At the DFT (PBEsol) level, Ge3SnO8 (space group P2/m) shows an average distance from the Sn site to its 6 nearest neighbors of 2.038 Å. At the DFT (PBEsol) level, MoS5Sn (space group Pmn21) (remark: doubtful) shows an average distance from the Sn site to its 6 nearest neighbors of 2.874 Å. According to DFT (PBEsol), Bi2Sn2Te5 (space group Cm) has an average distance from the Sn site to its 6 nearest neighbors of 3.130 Å. At the DFT-LDA level, Sn2Ge2Se3Te3 (space group Cm) shows an average distance from the Sn site to its 6 nearest neighbors of 2.882 Å. According to DFT (PBE), O6SnTiZn2 (space group C2/m) has an average distance from the Sn site to its 6 nearest neighbors of 2.088 Å. At the DFT (PBE) level, Ge2S5SiSn (space group Cm) shows an average distance from the Sn site to its 6 nearest neighbors of 2.868 Å. At the DFT (PBE) level, SnSi3O8 (space group C2/m) shows an average distance from the Sn site to its 6 nearest neighbors of 2.034 Å. At the DFT (PBE) level, O6Se2Sn (space group P21/c) shows an average distance from the Sn site to its 6 nearest neighbors of 2.086 Å. At the r²SCAN+rVV10 level, SSeSn4Te2 (space group Pm) shows an average distance from the Sn site to its 6 nearest neighbors of 3.117 Å. According to r2SCAN meta-GGA, Sn6S3SeTe2 (space group C2/m) has an average distance from the Sn site to its 6 nearest neighbors of 3.033 Å. At the r2SCAN meta-GGA level, SeSn4Te3 (space group C2/m) shows an average distance from the Sn site to its 6 nearest neighbors of 3.142 Å. According to DFT-LDA, SnZn3O4 (space group C2/m) has an average distance from the Sn site to its 6 nearest neighbors of 2.452 Å.